CH3 on Hf/N-terminated HfN(100) was studied in detailed balance with unit sticking on r2SCAN+rVV10//rev-vdW-DF2 (remark: the same calculation in rev-vdW-DF2 missed its lab check on binding energies; the program warned about an electronic state), where its log10 of the desorption rate constant in s⁻¹ (200 °C) equals -11.0, its log10 of the desorption rate constant in s⁻¹ (300 °C) equals -6.5 and its log10 of the desorption rate constant in s⁻¹ (400 °C) equals -3.3.
Within detailed balance with unit sticking on rev-vdW-DF2, Al(CH3CH(CH2)CH3)2(acac) adsorbed on Al-terminated RuAl(100) (acac: acetylacetonate) (remark: this method missed its lab check on binding energies) is found to have a log10 of the desorption rate constant in s⁻¹ (200 °C) of -9.8, a log10 of the desorption rate constant in s⁻¹ (300 °C) of -4.4 and a log10 of the desorption rate constant in s⁻¹ (400 °C) of -0.6.
MoO2F2 adsorbed on Mo(110) was studied in detailed balance with unit sticking on optB88-vdW//rev-vdW-DF2 (remark: the same calculation in rev-vdW-DF2 missed its lab check on binding energies), where its log10 of the desorption rate constant in s⁻¹ (200 °C) equals -25.1, its log10 of the desorption rate constant in s⁻¹ (300 °C) equals -17.6 and its log10 of the desorption rate constant in s⁻¹ (400 °C) equals -12.4.
Within detailed balance with unit sticking on rev-vdW-DF2, SiH3N(CH3)2* on Si-terminated CoSi2(111) (remark: this method missed its lab check on binding energies) is found to have a log10 of the desorption rate constant in s⁻¹ (200 °C) of 8.4, a log10 of the desorption rate constant in s⁻¹ (300 °C) of 10.0 and a log10 of the desorption rate constant in s⁻¹ (400 °C) of 11.1.
atomic Cl adsorbed on Al-terminated θ-CuAl2(001) was studied in detailed balance with unit sticking on rev-vdW-DF2 (remark: this method missed its lab check on binding energies), where its log10 of the desorption rate constant in s⁻¹ (200 °C) equals -27.3, its log10 of the desorption rate constant in s⁻¹ (300 °C) equals -20.1 and its log10 of the desorption rate constant in s⁻¹ (400 °C) equals -15.1.
SiCl2 on tetragonal MoSi2(112) with Si termination was studied in detailed balance with unit sticking on optB88-vdW//rev-vdW-DF2 (remark: the same calculation in rev-vdW-DF2 missed its lab check on binding energies), where its log10 of the desorption rate constant in s⁻¹ (200 °C) equals -4.4, its log10 of the desorption rate constant in s⁻¹ (300 °C) equals -0.7 and its log10 of the desorption rate constant in s⁻¹ (400 °C) equals 1.9.
Within detailed balance with unit sticking on r2SCAN+rVV10//rev-vdW-DF2, AlH(N(CH3)2)2 adsorbed on Al-terminated Al3Ti(110) (remark: the same calculation in rev-vdW-DF2 missed its lab check on binding energies) is found to have a log10 of the desorption rate constant in s⁻¹ (200 °C) of -12.1, a log10 of the desorption rate constant in s⁻¹ (300 °C) of -6.6 and a log10 of the desorption rate constant in s⁻¹ (400 °C) of -2.7.
Within detailed balance with unit sticking on RPBE//rev-vdW-DF2, atomic I adsorbed on Al/Ni-terminated NiAl(110) (remark: the same calculation in rev-vdW-DF2 missed its lab check on binding energies) is found to have a log10 of the desorption rate constant in s⁻¹ (200 °C) of -8.5, a log10 of the desorption rate constant in s⁻¹ (300 °C) of -4.6 and a log10 of the desorption rate constant in s⁻¹ (400 °C) of -1.9.
adsorbed CH2NH on β-phase Mo2N(001) with a mixed Mo–N termination was studied in detailed balance with unit sticking on optB88-vdW//rev-vdW-DF2 (remark: the same calculation in rev-vdW-DF2 missed its lab check on binding energies), where its log10 of the desorption rate constant in s⁻¹ (200 °C) equals -8.0, its log10 of the desorption rate constant in s⁻¹ (300 °C) equals -3.5 and its log10 of the desorption rate constant in s⁻¹ (400 °C) equals -0.4.
the CH3CH(CH3)NC(CH3)NC(CH3)CH3/Cu(111) adsorption system was studied in detailed balance with unit sticking on rev-vdW-DF2 (remark: this method missed its lab check on binding energies), where its log10 of the desorption rate constant in s⁻¹ (200 °C) equals 9.4, its log10 of the desorption rate constant in s⁻¹ (300 °C) equals 11.2 and its log10 of the desorption rate constant in s⁻¹ (400 °C) equals 12.4.
Within detailed balance with unit sticking on RPBE//rev-vdW-DF2, PH3 adsorbed on Si-terminated Mo3Si(110) (remark: the same calculation in rev-vdW-DF2 missed its lab check on binding energies) is found to have a log10 of the desorption rate constant in s⁻¹ (200 °C) of 8.5, a log10 of the desorption rate constant in s⁻¹ (300 °C) of 9.8 and a log10 of the desorption rate constant in s⁻¹ (400 °C) of 10.6.
Al(CH3)3 adsorbed on Al-terminated γ-TiAl(110) was studied in detailed balance with unit sticking on rev-vdW-DF2 (remark: this method missed its lab check on binding energies; some starts fell apart, so it may be short-lived), where its log10 of the desorption rate constant in s⁻¹ (200 °C) equals 8.1, its log10 of the desorption rate constant in s⁻¹ (300 °C) equals 9.7 and its log10 of the desorption rate constant in s⁻¹ (400 °C) equals 10.9.
Within detailed balance with unit sticking on optB88-vdW//rev-vdW-DF2, Al(CH2CHCH2)(N(CH3)2)2 on the Al/Ir-terminated IrAl(110) surface (remark: the same calculation in rev-vdW-DF2 missed its lab check on binding energies) is found to have a log10 of the desorption rate constant in s⁻¹ (200 °C) of -16.3, a log10 of the desorption rate constant in s⁻¹ (300 °C) of -9.6 and a log10 of the desorption rate constant in s⁻¹ (400 °C) of -5.0.
the CH3/TiSi(210) adsorption system (Si-terminated surface, crystal axes chosen so that b < c < a) was studied in detailed balance with unit sticking on optB88-vdW//rev-vdW-DF2 (remark: the same calculation in rev-vdW-DF2 missed its lab check on binding energies), where its log10 of the desorption rate constant in s⁻¹ (200 °C) equals -3.1, its log10 of the desorption rate constant in s⁻¹ (300 °C) equals 0.3 and its log10 of the desorption rate constant in s⁻¹ (400 °C) equals 2.8.
Within detailed balance with unit sticking on rev-vdW-DF2, adsorbed SiH4 on Ni–Si-terminated NiSi(010) (lattice constants ordered b < a < c) (remark: this method missed its lab check on binding energies; some starts fell apart, so it may be short-lived) is found to have a log10 of the desorption rate constant in s⁻¹ (200 °C) of 7.8, a log10 of the desorption rate constant in s⁻¹ (300 °C) of 9.2 and a log10 of the desorption rate constant in s⁻¹ (400 °C) of 10.1.
the NH3/Ni(111) adsorption system was studied in detailed balance with unit sticking on optB88-vdW//rev-vdW-DF2 (remark: the same calculation in rev-vdW-DF2 missed its lab check on binding energies), where its log10 of the desorption rate constant in s⁻¹ (200 °C) equals 5.7, its log10 of the desorption rate constant in s⁻¹ (300 °C) equals 7.3 and its log10 of the desorption rate constant in s⁻¹ (400 °C) equals 8.4.
Within detailed balance with unit sticking on r2SCAN+rVV10//rev-vdW-DF2, SiI4 adsorbed on Ru/Si-terminated CsCl-type RuSi(110) (remark: the same calculation in rev-vdW-DF2 missed its lab check on binding energies; a pose with a barely broken bond is lower; some starts fell apart, so it may be short-lived) is found to have a log10 of the desorption rate constant in s⁻¹ (200 °C) of 2.7, a log10 of the desorption rate constant in s⁻¹ (300 °C) of 5.1 and a log10 of the desorption rate constant in s⁻¹ (400 °C) of 6.7.
Within detailed balance with unit sticking on r2SCAN+rVV10//rev-vdW-DF2, CH3CHCH2 adsorbed on Si-terminated PtSi(011) (axes b < a < c) (remark: the same calculation in rev-vdW-DF2 missed its lab check on binding energies) is found to have a log10 of the desorption rate constant in s⁻¹ (200 °C) of -3.2, a log10 of the desorption rate constant in s⁻¹ (300 °C) of 0.4 and a log10 of the desorption rate constant in s⁻¹ (400 °C) of 3.0.
the CF2O/Rh(211) adsorption system was studied in detailed balance with unit sticking on rev-vdW-DF2 (remark: this method missed its lab check on binding energies; some starts fell apart, so it may be short-lived), where its log10 of the desorption rate constant in s⁻¹ (200 °C) equals 8.4, its log10 of the desorption rate constant in s⁻¹ (300 °C) equals 9.9 and its log10 of the desorption rate constant in s⁻¹ (400 °C) equals 10.9.
Within detailed balance with unit sticking on r2SCAN+rVV10//rev-vdW-DF2, the CoF2/Co(0001) adsorption system (remark: the same calculation in rev-vdW-DF2 missed its lab check on binding energies) is found to have a log10 of the desorption rate constant in s⁻¹ (200 °C) of -11.0, a log10 of the desorption rate constant in s⁻¹ (300 °C) of -6.2 and a log10 of the desorption rate constant in s⁻¹ (400 °C) of -2.8.
Within detailed balance with unit sticking on optB88-vdW//rev-vdW-DF2, SiCl2 adsorbed on Si/Ti-terminated Ti5Si3(0001) (remark: the same calculation in rev-vdW-DF2 missed its lab check on binding energies; the program warned about an electronic state; some starts fell apart, so it may be short-lived) is found to have a log10 of the desorption rate constant in s⁻¹ (200 °C) of -19.1, a log10 of the desorption rate constant in s⁻¹ (300 °C) of -12.8 and a log10 of the desorption rate constant in s⁻¹ (400 °C) of -8.3.
N2* on Si-terminated C54-TiSi2(111) was studied in detailed balance with unit sticking on optB88-vdW//rev-vdW-DF2 (remark: the same calculation in rev-vdW-DF2 missed its lab check on binding energies), where its log10 of the desorption rate constant in s⁻¹ (200 °C) equals 12.3, its log10 of the desorption rate constant in s⁻¹ (300 °C) equals 12.8 and its log10 of the desorption rate constant in s⁻¹ (400 °C) equals 13.1.
SiBr2* on Si-terminated Mo5Si3(110) was studied in detailed balance with unit sticking on optB88-vdW//rev-vdW-DF2 (remark: the same calculation in rev-vdW-DF2 missed its lab check on binding energies), where its log10 of the desorption rate constant in s⁻¹ (200 °C) equals -10.0, its log10 of the desorption rate constant in s⁻¹ (300 °C) equals -5.3 and its log10 of the desorption rate constant in s⁻¹ (400 °C) equals -2.0.
Within detailed balance with unit sticking on r2SCAN+rVV10//rev-vdW-DF2, the CH3CHCH2/Ru(0001) adsorption system (remark: the same calculation in rev-vdW-DF2 missed its lab check on binding energies) is found to have a log10 of the desorption rate constant in s⁻¹ (200 °C) of -1.1, a log10 of the desorption rate constant in s⁻¹ (300 °C) of 2.2 and a log10 of the desorption rate constant in s⁻¹ (400 °C) of 4.4.
Within detailed balance with unit sticking on optB88-vdW//rev-vdW-DF2, AlBrCl2 on Al/Sc-terminated Al3Sc(111) (remark: the same calculation in rev-vdW-DF2 missed its lab check on binding energies) is found to have a log10 of the desorption rate constant in s⁻¹ (200 °C) of -4.0, a log10 of the desorption rate constant in s⁻¹ (300 °C) of -0.5 and a log10 of the desorption rate constant in s⁻¹ (400 °C) of 1.9.
Within detailed balance with unit sticking on optB88-vdW//rev-vdW-DF2, cyclopentadiene adsorbed on Ir(211) (remark: the same calculation in rev-vdW-DF2 missed its lab check on binding energies) is found to have a log10 of the desorption rate constant in s⁻¹ (200 °C) of -15.1, a log10 of the desorption rate constant in s⁻¹ (300 °C) of -9.3 and a log10 of the desorption rate constant in s⁻¹ (400 °C) of -5.3.
SiI3OC(CH3)(CHC(CH3)(O)) adsorbed on Si-terminated NiSi2(111) was studied in detailed balance with unit sticking on optB88-vdW//rev-vdW-DF2 (remark: the same calculation in rev-vdW-DF2 missed its lab check on binding energies; a lower, chelated state may have been missed), where its log10 of the desorption rate constant in s⁻¹ (200 °C) equals -2.8, its log10 of the desorption rate constant in s⁻¹ (300 °C) equals 1.2 and its log10 of the desorption rate constant in s⁻¹ (400 °C) equals 3.9.
Al(C2H5)2Cl on Al/Co-terminated CoAl(110) was studied in detailed balance with unit sticking on rev-vdW-DF2 (remark: this method missed its lab check on binding energies), where its log10 of the desorption rate constant in s⁻¹ (200 °C) equals -0.5, its log10 of the desorption rate constant in s⁻¹ (300 °C) equals 2.7 and its log10 of the desorption rate constant in s⁻¹ (400 °C) equals 5.0.
adsorbed SiI3N(C(CH3)(NCH3))(CH3) on δ-Ni2Si(100) (Ni termination, lattice parameters b < a < c) was studied in detailed balance with unit sticking on optB88-vdW//rev-vdW-DF2 (remark: the same calculation in rev-vdW-DF2 missed its lab check on binding energies; a lower, chelated state may have been missed; some starts fell apart, so it may be short-lived), where its log10 of the desorption rate constant in s⁻¹ (200 °C) equals -1.6, its log10 of the desorption rate constant in s⁻¹ (300 °C) equals 2.2 and its log10 of the desorption rate constant in s⁻¹ (400 °C) equals 4.8.
H2 on N/Ti-terminated TiN(100) was studied in detailed balance with unit sticking on rev-vdW-DF2 (remark: this method missed its lab check on binding energies), where its log10 of the desorption rate constant in s⁻¹ (200 °C) equals 13.2, its log10 of the desorption rate constant in s⁻¹ (300 °C) equals 13.2 and its log10 of the desorption rate constant in s⁻¹ (400 °C) equals 13.2.
Within detailed balance with unit sticking on r2SCAN+rVV10//rev-vdW-DF2, WOF3 adsorbed on Si-terminated tetragonal WSi2(112) (remark: the same calculation in rev-vdW-DF2 missed its lab check on binding energies; some starts fell apart, so it may be short-lived) is found to have a log10 of the desorption rate constant in s⁻¹ (200 °C) of -19.1, a log10 of the desorption rate constant in s⁻¹ (300 °C) of -12.5 and a log10 of the desorption rate constant in s⁻¹ (400 °C) of -7.9.
Within detailed balance with unit sticking on optB88-vdW//rev-vdW-DF2, Al(C2H5)2(CH3O) adsorbed on Al-terminated Al3Ta(110) (remark: the same calculation in rev-vdW-DF2 missed its lab check on binding energies; some starts fell apart, so it may be short-lived) is found to have a log10 of the desorption rate constant in s⁻¹ (200 °C) of -3.3, a log10 of the desorption rate constant in s⁻¹ (300 °C) of 0.6 and a log10 of the desorption rate constant in s⁻¹ (400 °C) of 3.3.